First-principles data

Task: estimate the HSE06 on r2SCAN geometries result for an H atom (neighbours Ga at 1.60 Å (which has 3 O), In at 2.33 Å (4 O); nearest O at 2.74 and 2.78 Å) at an O vacancy holding one H (charge 0; as H on metal; the missing O was bonded to 2 In and 1 Ga; nearest metals Ga at 1.8 Å, In at 2.3 Å, Zn at 2.9 Å, In at 3.0 Å and Ga at 3.1 Å) in a-InGaZnO4 at a low density of 4.75 g/cm³ (remark: not checked against measurements; a learned potential made the glass; this form is never the stable one in HSE06).
Answer: isotropic ¹H hyperfine coupling 6.1 MHz, principal ¹H hyperfine value (smallest in size) 4.0 MHz, principal ¹H hyperfine value (middle in size) 4.4 MHz and principal ¹H hyperfine value (largest in size) 10.0 MHz

Task: estimate the DFT (r2SCAN) result for an H atom (neighbours Ga at 1.51 Å (which has 3 O), Zn at 2.15 Å (4 O); nearest O at 2.14 and 2.47 Å) at an O vacancy with one H 3.4 Å away (charge 0; as H on metal; the missing O was bonded to 2 Ga and 1 Zn; the metals nearest to the vacant site are Ga at 1.3 Å, Ga at 2.0 Å, Zn at 2.6 Å, Zn at 3.1 Å and Zn at 3.4 Å) in In-Ga-Zn oxide (amorphous, 1:1:2 metal atomic ratio) (remark: not checked against measurements; a learned potential made the glass; this form is never the stable one in HSE06).
Answer: isotropic ¹H hyperfine coupling 4.6 MHz, principal ¹H hyperfine value (smallest in size) 3.1 MHz, principal ¹H hyperfine value (middle in size) 3.8 MHz and principal ¹H hyperfine value (largest in size) 6.9 MHz